Relaxed structures from a DFT study of an N vacancy near the interface of Si3N4 on GaN(1-100)

They can include metastable forms and reference structures, such as a clean host or a free molecule. Learned potentials proposed many of the starting structures, and made any amorphous part.

A periodic cell (Ga160H36N299Si100, charge -3), relaxed in HSE06:
595
Lattice="12.7344 10.3688 0 -12.7344 10.3688 0 -0.7444 -0.0573 24.4299" pbc="T T T"
H 7.726 9.923 -0.001
Ga -8.04 12.766 0.267
Ga -4.947 12.958 0.435
N 4.642 4.641 0.533
N -11.387 9.436 0.549
Ga -1.789 12.799 0.534
Ga 4.683 12.774 0.465
Ga 7.788 12.952 0.459
N 4.566 14.811 0.526
Ga -1.758 2.421 0.569
N -1.904 4.463 0.745
N -5.042 4.594 0.693
N 1.261 5.181 0.655
N -1.884 9.708 0.683
N 1.46 9.694 0.693
N 10.832 9.655 0.679
Ga 1.465 12.877 0.682
N 1.296 14.898 0.712
N -5.022 14.979 0.69
Ga 1.286 7.624 0.842
N -7.912 9.59 0.79
N -1.902 14.812 0.751
Ga 2.451 2.124 0.947
Ga -8.168 7.705 0.913
Ga -1.899 7.742 0.923
Ga 4.563 7.758 0.923
N 4.744 9.712 0.858
Ga 1.259 17.971 0.916
Ga -1.888 18.083 0.928
Ga -5.028 7.702 0.953
Ga 7.734 7.727 0.964
N -4.947 9.637 0.968
N 7.784 9.663 0.981
Ga 2.949 5.131 1.536
Ga -0.173 10.328 1.535
Ga 12.576 10.343 1.488
N -3.391 12.315 1.538
N 9.304 12.325 1.544
N -6.466 12.352 1.527
N -0.342 1.834 1.64
Ga -9.686 10.283 1.65
N -0.201 12.29 1.573
N 3.105 12.31 1.619
N 6.249 12.357 1.586
Ga 2.957 15.461 1.58
Ga -3.446 5.135 1.729
Ga -0.298 5.198 1.685
Ga 6.114 5.173 1.672
Ga 3.035 10.342 1.662
Ga -3.377 10.379 1.726
Ga 9.382 10.391 1.729
Ga -3.452 15.503 1.735
Ga -0.291 15.472 1.703
Ga 6.111 15.472 1.685
N 2.918 17.4 1.747
N -6.622 7.027 1.84
N 6.136 7.111 1.843
N -0.348 7.173 1.85
N 2.956 7.154 1.758
Ga -6.519 10.421 1.75
Ga 6.232 10.42 1.794
N -3.459 7.075 1.87
N -3.441 17.438 1.88
N -0.332 17.415 1.863
Ga 2.791 2.633 3.313
Ga -0.23 2.523 3.391
Ga -3.425 12.923 3.433
Ga -0.229 12.894 3.445
Ga 9.343 12.921 3.44
Ga -6.621 12.951 3.388
N -0.205 20.047 3.432
N -3.432 4.499 3.546
N -0.248 4.505 3.501
N 2.95 4.615 3.474
N -9.763 9.6 3.514
N 2.985 9.725 3.511
N -0.218 9.75 3.453
Ga 3.022 12.919 3.458
Ga 6.183 12.928 3.46
N -0.252 14.84 3.532
N -6.613 14.896 3.5
N -3.436 14.863 3.548
N 2.971 14.868 3.46
N 6.13 14.864 3.516
Ga 2.943 7.748 3.555
Ga -6.614 7.752 3.605
Ga -3.426 7.751 3.636
Ga -0.261 7.79 3.61
Ga 6.135 7.771 3.621
Ga 9.318 7.754 3.644
N -6.585 9.716 3.565
N -3.39 9.719 3.551
N 6.174 9.734 3.599
N 9.363 9.715 3.554
Ga 2.934 18.05 3.573
Ga -0.255 18.114 3.62
N -8.246 12.324 4.31
N -1.827 1.933 4.428
N 1.316 1.919 4.444
Ga -1.818 5.142 4.447
Ga 1.354 5.176 4.397
Ga 4.519 5.18 4.414
Ga -11.357 10.344 4.358
Ga -8.22 10.368 4.396
Ga -4.998 10.361 4.446
Ga -1.789 10.352 4.426
Ga 1.377 10.351 4.393
Ga 10.982 10.357 4.407
N -5.019 12.31 4.388
N -1.826 12.299 4.401
N 1.392 12.305 4.386
N 4.593 12.304 4.43
N 7.758 12.306 4.425
Ga -5.033 15.524 4.448
Ga 1.364 15.486 4.411
Ga 4.542 15.507 4.433
Ga -5.016 5.155 4.454
N -8.2 7.079 4.499
N -5.028 7.107 4.525
N -1.839 7.106 4.536
N 1.341 7.138 4.488
N 4.537 7.14 4.507
N 7.718 7.11 4.533
Ga 4.558 10.353 4.455
Ga 7.777 10.36 4.47
Ga -1.834 15.505 4.46
N 1.344 17.429 4.494
N -1.836 17.456 4.542
Ga 1.352 2.566 6.244
N -11.369 9.695 6.237
Ga -8.208 12.944 6.18
Ga -5.013 12.939 6.239
Ga 1.379 12.925 6.242
Ga -1.809 2.556 6.26
N -5.016 4.52 6.296
N -1.83 4.512 6.301
N 1.363 4.527 6.266
N 4.544 4.529 6.266
Ga -1.834 7.741 6.338
Ga -8.2 7.763 6.3
Ga -5.02 7.755 6.331
Ga 1.358 7.752 6.301
Ga 4.54 7.761 6.319
Ga 7.72 7.75 6.34
N -8.198 9.72 6.253
N -4.994 9.711 6.275
N -1.794 9.703 6.273
N 1.371 9.713 6.251
N 4.548 9.719 6.292
N 7.754 9.707 6.294
N 10.948 9.699 6.268
Ga -1.817 12.924 6.255
Ga 4.571 12.938 6.27
Ga 7.749 12.939 6.27
N -5.018 14.888 6.289
N -1.83 14.872 6.305
N 1.376 14.874 6.272
N 4.55 14.887 6.286
Ga -1.83 18.112 6.34
Ga 1.359 18.111 6.295
Ga -6.604 10.365 7.143
N -0.222 1.922 7.224
Ga -3.425 5.146 7.221
Ga -0.224 5.141 7.196
Ga 2.955 5.157 7.19
Ga 6.124 5.159 7.209
N -6.615 7.121 7.244
N -0.232 7.101 7.229
N 2.947 7.116 7.229
Ga -12.932 10.338 7.183
Ga -3.397 10.342 7.164
Ga -0.204 10.335 7.19
Ga 9.357 10.343 7.172
Ga -9.794 10.354 7.157
Ga 2.949 10.35 7.184
Ga 6.153 10.358 7.171
N -9.774 12.311 7.181
N -6.613 12.32 7.176
N -3.413 12.297 7.188
N -0.212 12.29 7.193
N 2.969 12.305 7.198
N 6.156 12.314 7.223
N 9.334 12.297 7.215
Ga -3.432 15.513 7.219
Ga -0.221 15.505 7.194
Ga 2.962 15.526 7.202
Ga 6.135 15.535 7.219
N -0.228 17.458 7.226
N 2.95 17.478 7.222
N -3.437 7.101 7.25
N 6.126 7.117 7.253
N -3.43 17.466 7.254
N -0.218 4.493 9.045
Ga -0.246 7.728 9.045
Ga -9.786 7.762 9.036
Ga 2.949 7.756 9.046
N -9.779 9.717 9.005
N -6.591 9.733 8.966
N -3.398 9.686 8.983
N -0.187 9.686 9.034
N 2.958 9.714 9.023
N 6.152 9.727 8.987
N 9.343 9.684 8.992
Ga -3.403 12.924 9.036
Ga -0.199 12.906 9.046
Ga -9.758 12.956 9.018
Ga -6.591 12.964 9.034
Ga 2.978 12.955 9.035
N -0.215 14.857 9.039
Ga -0.245 18.098 9.041
N -0.187 20.052 9.033
Ga -0.202 2.539 9.06
Ga -3.394 2.555 9.056
N -3.444 4.506 9.072
N 2.978 4.538 9.052
Ga -3.454 7.729 9.074
Ga -6.608 7.776 9.066
Ga 6.13 7.769 9.075
Ga 6.161 12.965 9.069
N -6.596 14.908 9.059
N -3.447 14.872 9.067
N 2.981 14.904 9.058
N 6.143 14.909 9.066
Ga -3.451 18.097 9.077
N -1.849 7.053 9.947
Ga -1.807 10.292 9.905
Ga 10.933 10.292 9.912
Ga -8.175 10.406 9.86
Ga -4.989 10.356 9.861
Ga 4.566 10.402 9.874
Ga 7.756 10.353 9.877
Ga -1.829 15.466 9.945
N -1.846 17.419 9.946
N 1.35 17.465 9.949
N -1.795 1.879 9.989
N 1.417 1.913 9.999
Ga -1.828 5.098 9.955
Ga 1.374 5.134 9.961
Ga -5.028 5.159 10.043
Ga 4.569 5.176 10.009
N -8.205 7.133 9.982
N -5.047 7.111 10.039
N 1.347 7.097 9.955
N 4.531 7.13 9.99
N 7.691 7.108 10.045
Ga -11.34 10.327 9.986
Ga 1.393 10.324 9.993
N -1.798 12.249 9.966
N -4.989 12.319 9.983
N 1.412 12.28 9.995
N 7.756 12.317 10.01
N -8.188 12.365 10.004
N 4.55 12.363 10.015
Ga -5.034 15.525 10.037
Ga 1.374 15.505 9.96
Ga 4.573 15.549 10.012
N -4.98 9.689 11.632
N 7.757 9.686 11.647
N -8.123 9.784 11.637
N 4.615 9.781 11.649
N -1.789 9.59 11.689
N 10.945 9.588 11.697
Ga -1.763 2.46 11.838
Ga 1.458 2.526 11.839
N -1.834 4.403 11.764
N 1.404 4.471 11.791
Ga -1.901 7.645 11.767
Ga 1.296 7.735 11.758
Ga -8.251 7.827 11.779
Ga 4.485 7.824 11.787
Ga -1.765 12.83 11.819
Ga 1.456 12.895 11.835
Ga -4.946 12.967 11.843
N -1.836 14.772 11.754
N 1.404 14.84 11.786
Ga -1.902 18.014 11.765
Ga 1.296 18.107 11.751
N -5.077 4.55 11.911
N 4.607 4.619 11.883
Ga -5.083 7.765 11.892
Ga 7.65 7.762 11.898
N -11.302 9.695 11.856
N 1.432 9.693 11.86
Ga -8.173 13.04 11.865
Ga 4.564 13.041 11.873
Ga 7.795 12.965 11.865
N -5.081 14.919 11.906
N 4.608 14.989 11.882
Ga -6.513 10.416 12.538
N -0.302 6.963 12.644
Ga -3.379 10.149 12.611
Ga 9.358 10.146 12.627
Ga 6.225 10.415 12.552
N -6.565 12.337 12.642
N -0.301 17.333 12.637
Ga -0.235 4.96 12.718
N 2.855 7.101 12.71
Ga -12.963 10.249 12.749
Ga -0.231 10.249 12.746
N -0.1 12.224 12.75
N 6.17 12.337 12.656
Ga -0.238 15.333 12.707
N 2.854 17.471 12.704
N -0.095 1.855 12.762
Ga -3.404 4.959 12.795
Ga 2.943 5.164 12.767
N -3.465 6.942 12.767
Ga -9.599 10.335 12.764
Ga 3.136 10.334 12.768
N -3.358 12.109 12.779
N 9.379 12.105 12.799
Ga -3.407 15.328 12.785
Ga 2.943 15.536 12.762
N -3.466 17.311 12.77
N -6.734 7.373 12.93
N 6 7.371 12.941
Ga -6.616 5.301 13.039
Ga 6.114 5.299 13.046
N -9.702 12.298 12.988
N 3.031 12.299 12.981
H -6.569 12.516 13.646
H 6.159 12.515 13.66
N -8.888 9.163 14.133
N 3.845 9.165 14.141
H -0.76 9.876 14.141
H -0.761 20.245 14.143
Si -10.061 7.98 14.229
Si 2.674 7.98 14.234
N -3.766 9.196 14.194
N 8.964 9.195 14.211
Si -0.295 7.418 14.312
Si -7.276 8.549 14.348
N -0.305 14.417 14.349
Si -0.295 17.79 14.304
N -3.426 3.882 14.378
N -0.296 4.046 14.364
N 3.171 4.346 14.419
Si -3.456 7.54 14.444
Si 5.456 8.551 14.36
N -6.36 9.966 14.363
N 6.374 9.966 14.378
N -3.434 14.253 14.366
N 3.172 14.717 14.413
Si -3.459 17.907 14.448
Si -3.151 2.191 14.517
Si -0.1 2.384 14.47
Si -3.154 12.563 14.498
Si -0.104 12.756 14.456
N 1.061 8.446 14.621
N 1.062 18.817 14.616
Si -9.828 13.033 14.662
Si 2.909 13.035 14.651
N -1.853 7.507 14.97
N -6.723 15.366 14.997
N 6.02 15.365 14.985
N -1.853 17.875 14.964
N -1.564 1.777 15.125
N -1.569 12.149 15.11
Si -4.852 10.037 15.173
Si 7.881 10.039 15.193
N 1.401 2.144 15.411
N 0.289 6.291 15.441
N 1.4 12.515 15.394
N 0.291 16.66 15.427
Si 4.47 4.424 15.539
N -4.309 6.314 15.487
H -1.564 11.235 15.543
Si 4.478 14.792 15.525
N -4.318 16.685 15.492
H -1.558 0.865 15.562
N -4.145 11.594 15.609
N 8.59 11.595 15.632
N 2.882 7.152 15.696
N -7.157 7.572 15.746
N 2.88 17.519 15.69
N 5.573 7.576 15.761
N -8.482 13.029 15.829
N 4.266 13.026 15.807
Si -3.544 4.68 15.865
Si -0.35 4.822 15.868
Si -3.555 15.048 15.854
Si -0.359 15.195 15.851
H -1.794 17.652 15.95
Si -5.973 6.301 16.03
Si 6.753 6.303 16.043
H -1.799 7.263 15.951
Si 1.281 7.452 16.105
Si 1.279 17.82 16.1
N -1.948 4.847 16.523
N -5.03 9.025 16.522
H -5.409 13.885 16.474
H 7.334 13.887 16.473
N -1.958 15.228 16.506
N 7.698 9.04 16.55
Si -8.535 7.117 16.694
Si 4.195 7.118 16.709
H -6.005 8.787 16.667
H 6.725 8.787 16.684
N -4.47 3.554 16.884
N -10.51 10.471 16.91
N 2.225 10.48 16.905
N -4.473 13.917 16.874
N 4.258 5.375 16.994
N 4.272 15.743 16.982
H 1.581 4.876 17.147
Si 1.618 12.125 17.144
H 1.579 15.23 17.113
Si 1.62 1.747 17.164
N 0.641 14.862 17.229
N 0.646 4.497 17.256
Si -4.07 12.24 17.283
Si 8.662 12.247 17.305
H -2.811 9.759 17.547
Si -8.324 12.609 17.496
Si 4.417 12.614 17.475
N 0.806 8.028 17.579
H 9.906 9.769 17.599
N 0.797 18.388 17.576
N -6.116 6.247 17.881
N 6.599 6.255 17.898
Si -4.184 9.448 17.923
Si -11.693 9.717 17.879
Si 1.039 9.727 17.872
N -0.689 9.944 17.942
N -0.688 20.312 17.948
Si 8.528 9.463 17.96
N -7.944 10.962 18.017
N 4.779 10.974 18.024
Si -1.849 5.321 18.14
N -8.887 8.1 18.077
N 3.833 8.098 18.092
Si -9.301 9.842 18.11
Si 3.428 9.847 18.112
N 2.843 12.896 18.141
Si -1.871 15.712 18.118
N -9.894 12.864 18.184
N -7.114 13.66 18.232
N 5.63 13.658 18.222
Si 5.377 15.456 18.249
N 0.242 1.987 18.287
N -2.628 2.107 18.284
Si 5.361 5.087 18.265
N -1.799 7.016 18.317
N -4.979 11.015 18.262
N 7.737 11.035 18.298
N 0.239 12.364 18.27
N -2.627 12.478 18.265
N -1.828 17.405 18.309
Si -0.64 8.21 18.483
Si -0.649 18.58 18.483
Si -1.232 1.037 18.727
Si -1.231 11.411 18.713
Si 0.373 14.066 18.727
Si 0.391 3.686 18.753
H 2.356 16.55 18.831
H 2.329 6.187 18.878
N -4.247 8.056 18.93
N -3.38 5.12 18.983
N 8.456 8.067 18.965
Si -6.505 10.63 18.994
Si 6.206 10.649 19.022
N -3.398 15.496 18.959
N 2.092 9.867 19.248
N -1.159 14.589 19.224
N -1.145 4.197 19.253
Si -5.849 7.493 19.258
Si 6.852 7.507 19.281
N -10.634 9.849 19.251
Si -2.754 3.505 19.433
Si -3.173 6.829 19.397
Si 3.409 6.998 19.437
N -6.668 8.989 19.377
N 6.038 9.008 19.38
Si -2.766 13.883 19.401
Si -3.2 17.199 19.395
Si 3.424 17.363 19.409
N 4.755 5.843 19.721
N 4.772 16.219 19.702
Si 2.751 2.849 19.93
N 1.577 4.147 19.947
H -5.196 4.334 19.885
Si -6.916 13.129 19.9
Si 5.813 13.136 19.896
Si 2.76 13.266 19.868
N 1.567 14.547 19.911
H -5.211 14.722 19.888
N -0.133 8.386 20.083
H 5.365 8.943 20.14
N -0.133 18.739 20.082
H -7.321 8.93 20.154
N -1.689 10.823 20.352
N 11.052 10.823 20.364
Si -11.238 8.937 20.546
Si 1.489 8.956 20.543
N -6.661 11.528 20.461
N 6.017 11.54 20.501
N -8.401 13.609 20.501
N 4.329 13.636 20.474
N -5.754 14.193 20.571
N 6.986 14.189 20.572
N -9.916 7.809 20.805
N 2.812 7.847 20.822
N -3.262 2.817 20.944
N -3.268 13.199 20.918
H -0.575 3.247 20.987
N -2.735 6.886 21.01
N -5.803 7.188 20.974
N 6.869 7.233 21.002
N 2.14 12.201 21.027
H -0.664 13.75 20.967
N -2.762 17.236 21.008
Si 4.763 4.773 21.125
N -10.588 12.195 21.136
Si 4.778 15.162 21.106
H -2.049 6.16 21.24
Si -0.857 9.515 21.173
H -2.063 16.522 21.226
Si -0.853 19.871 21.179
H -5.661 6.229 21.25
H 6.758 6.283 21.312
Si 1.753 4.942 21.517
H 2.836 11.608 21.462
Si -2.103 12.078 21.547
N -0.621 12.894 21.504
Si 1.736 15.355 21.476
Si -2.105 1.687 21.59
N -0.611 2.473 21.638
H -9.856 11.648 21.578
N -12.041 9.776 21.825
N 0.686 9.799 21.829
N 3.353 5.178 21.909
Si -4.696 13.593 21.869
Si 8.037 13.587 21.884
N 3.344 15.539 21.869
Si -6.776 11.311 22.243
Si 0.954 12.699 22.154
Si 0.962 2.282 22.317
Si 5.883 11.378 22.303
H -1.187 3.91 22.449
N 1.152 6.377 22.354
Si -2.936 7.823 22.391
Si -5.765 8.226 22.426
Si 6.932 8.268 22.449
N 1.165 16.761 22.37
Si -2.966 18.18 22.385
Si 2.579 7.487 22.52
N -1.762 9.069 22.518
H -1.175 14.257 22.477
Si 2.622 17.809 22.507
N -1.775 19.41 22.513
N -4.207 9.016 22.639
N 8.505 9.017 22.63
N -6.948 9.52 22.596
N 1.198 3.906 22.726
N 5.737 9.595 22.672
N 1.189 14.296 22.661
N 5.579 15.198 22.671
N -7.128 15.254 22.655
N -4.288 4.595 22.849
N -1.304 4.863 22.811
N -4.275 14.958 22.85
N -5.577 12.443 22.876
N 7.111 12.47 22.902
N -1.288 15.197 22.857
N -10.031 9.147 23.082
N 2.662 9.216 23.114
N -8.218 11.554 23.168
N -2.583 11.691 23.181
N 10.102 11.665 23.198
N 4.424 11.628 23.295
Si 0.305 5.193 23.408
Si 4.116 5.377 23.439
Si -11.518 10.018 23.426
Si -2.897 10.023 23.381
Si 9.827 10 23.391
Si 1.189 10.091 23.434
Si 4.067 15.623 23.424
Si -5.742 5.311 23.518
Si -8.509 9.874 23.485
Si 4.173 9.923 23.539
Si 0.315 15.571 23.451
Si -5.72 15.703 23.518
Si -2.78 5.151 23.579
N -5.833 7.004 23.636
N 3.793 7.018 23.615
N 6.902 7.03 23.65
N 1.009 11.778 23.563
Si -2.781 15.511 23.583
N -2.842 6.817 23.731
N -8.995 6.877 23.668
N -11.702 11.677 23.693
N -2.848 17.172 23.73
H 0.078 7.554 23.802
H -0.093 17.014 24.138
H -5.748 9.828 24.411
